DFT results

| compound | functional | remark | log10 rate constant (upper bound, cm3 molecule-1 s-1, 100 °C, high-P limit) | log10 rate constant (upper bound, cm3 molecule-1 s-1, 200 °C, high-P limit) | log10 rate constant (upper bound, cm3 molecule-1 s-1, 300 °C, high-P limit) | log10 rate constant (upper bound, cm3 molecule-1 s-1, 400 °C, high-P limit) |
|---|---|---|---|---|---|---|
| homogeneous gas reaction in which WO₂Cl₂ and AlI₃ swap ligands to yield WO₂ClI and AlClI₂ | collision theory for hard spheres 5 Å across | not checked against measurements; no saddle was found, and the real rate may be far lower | -9.8 | -9.7 | -9.7 | -9.7 |